First-principles data

Crystal	Space group	Theory	Formation energy per atom [eV/atom]
EuCo2Ga3	Cmcm	PBE+U	-0.37
Cd1 Te2 Zn1	R3m	DFT-LDA	-0.36